Computed values

r²SCAN+rVV10 run on a-InGaZnO4 (6.9 OH/nm²), surface O atom (bonded to Ga and In, and to Zr of the adsorbate; 0.4 Å below the adsorbate-free surface's top heavy atom) beside the adsorbed product of the step O-Zr(C5H5)(NMe2)2* + H2O → O-Zr(C5H5)(NMe2)(OH)* + HNMe2 (earlier: ZrCp(NMe2)3 binds at O-H and loses NMe2 as HNMe2), areal coverage of 0.86 per square nanometer (remark: one small patch, and a learned potential made the glass; the surface is metastable, as it has a lower form; the product may have lower forms) finished: bond distance R(O–Ga) = 1.92 angstrom, bond distance R(O–In) = 2.07 angstrom, substrate–adsorbate bond distance d(O–Zr) = 2.08 angstrom